First-principles data

[PBEsol ΔSCF on r2SCAN+rVV10 geometries] a-InGaZnO4 functionalized with OH at 6.9 groups/nm², C atom (in C3H9Si; bonded to 3 H and Si; one of 3 alike) of reacted SiMe3Cl (split into C3H9Si (on O) and Cl (on In)), 0.86 nm⁻² coverage (remark: not checked against measurements; one small patch, and a learned potential made the glass; the surface is metastable, as it has a lower form; other products may be lower): C 1s core-level shift with respect to C bound to 3 H and Si in gaseous trimethylchlorosilane = -0.80 eV
[HSE06+rVV10 on r2SCAN+rVV10 geometries] single Rh adatom on a defect-free, free-standing h-BN monolayer (remark: not checked against measurements): through-plane migration barrier across the sheet from the landing site = 6.37 eV
[optB88-vdW on rev-vdW-DF2 geometries] adsorbate-free Mo(110) surface, ordered monolayer of the carboxylic acid C5H10O2 (R-COOH → RCOO* + ½ H2, R = butyl), molecular coverage 3.58 nm⁻², 1 per periodic cell (remark: not checked against measurements; noisy by about 0.05 eV): bare-substrate work function = 4.85 eV
[HSE06-D3(BJ)//r2SCAN+rVV10] bulk ZnCl2 [Pna21], etch reaction ZnCl2(s) + 2 NMe3(g) → ZnCl2(NMe3)2(g) (remark: only r2SCAN+rVV10 has a lab check's verdict): overall reaction energy per atom removed = -0.44 eV
[DLPNO-CCSD(T)/CBS//B3LYP-D4 plus ωB97M-V/SMD solvation] breaking of the Si–Cl bond in SiH3-Cl by aqueous OH⁻, 3 extra explicit H2O, [etchant] = 1 M, direct route, no adduct (remark: this method missed its lab check; no saddle was found, so a constrained structure stands in for it; in ωB97M-V/SMD it lies below a neighboring minimum, so is no barrier from that side): free-energy barrier from the separated reactants for Si–O bond formation and Si–Cl bond cleavage with hydrogen transfer at 25 °C = 31.7 kJ/mol
[r²SCAN] amorphous mixed oxide of indium, gallium and zinc in the atomic proportions 1:2:1, O atom (bonded to 1 In, 2 Ga and 1 Zn; 3.39 Å from the defect) at an O vacancy holding one H (charge -1; as H on metal; the missing O was bonded to 1 In, 2 Ga and 1 Zn; nearest metals Ga at 1.6 Å, In at 1.8 Å, Ga at 2.1 Å, Zn at 2.6 Å and Zn at 3.6 Å) (remark: not checked against measurements; a learned potential made the glass; metals trap two of the electrons, and in HSE06 such forms are almost never as stable as charge +1; without the cell's charged background, about 0.2 eV higher per unit of positive charge; with the core hole its sign may differ): initial-state chemical shift of the O 1s binding energy from its mean in the defect-free film = 0.10 eV, initial-state oxygen 1s core-electron binding energy minus that of the same atom without the defect = -0.32 eV
[LDA] Ge-substituted Zn0.67Mg0.33O in the rocksalt structure (cation-site occupancy: 2.08% Ge, 2.08% compensating vacancies), fully relaxed, single Zn30Mg16GeO48 SQS (remark: the same calculation in HSE06 missed its lab check): computed energy band gap (counting any defect levels) = 1.79 eV
[PBEsol on HSE06 geometries] amorphous InGa3Zn2O8 capped with amorphous Al2O3, model's 25 Al atoms bonded to five O in the amorphous Al2O3 in a stack (remark: atoms' shifts narrowly missed their lab check; one small model of the interface; the frozen core made Al's shifts 12% off in test molecules): mean initial-state ΔBE(Al 2p) relative to the a-Al2O3 interior average = 0.19 eV, lowest initial-state shift ΔE_B of the Al 2p level relative to its mean in the interior of the amorphous Al2O3 = -0.46 eV, highest initial-state contribution to the aluminum 2p binding-energy shift relative to the mean line inside the a-Al2O3 = 1.05 eV